Simulation summary

At the rev-vdW-DF2 level, Al(MeC(NMe)2)I2 adsorbed on Al-terminated Ni₂Al₃(101̄1) (Me-amd: N,N'-dimethylacetamidinate) (remark: this method missed its lab check; an adsorbate has partly split; some starts fell apart, so it may be short-lived) shows an adsorption energy ΔE_ads (exothermic negative) of -2.77 eV and a formation energy E_f with respect to solid aluminum and gaseous CH₄, NH₃, HI and H₂ of -1.58 eV.

At the r2SCAN+rVV10 on rev-vdW-DF2 geometries level, an ordered monolayer of the thiol C12H10S (R-SH → RS* + ½ H2, R = biphenyl-4-yl) on bare Al(111) (4.15 molecules per nm², 2 per cell) (remark: not checked against measurements) shows a substrate workfunction (WF) before SAM deposition of 4.15 eV.